First-principles data

Calculations on cubic aluminium phosphide with DFT-r2SCAN yield a longitudinal e$_{max}$ of 0.00 C m⁻², a longitudinal piezoelectric d constant maximised over direction of 0.0 pC/N, a maximum piezoelectric strain constant in shear of 0.0 pC/N, a hydrostatic charge coefficient d$_h$ (absolute value) of 0.0 pC/N, a piezoelectric voltage constant g$_{33}$ maximized over crystal orientation of 0.2 mV m/N and a largest electromechanical coupling k_t² of 0.0 %.
With r2SCAN+rVV10 and r2SCAN, we obtain for TeSe (P1, triclinic) a longitudinal e$_{max}$ of 1.56 C m⁻², a longitudinal piezoelectric d constant maximised over direction of 90.5 pC/N, a maximum piezoelectric strain constant in shear of 160 pC/N, a hydrostatic charge coefficient d$_h$ (absolute value) of 26.8 pC/N, a piezoelectric voltage constant g$_{33}$ maximized over crystal orientation of 249 mV m/N and a largest electromechanical coupling k_t² of 28.9 %.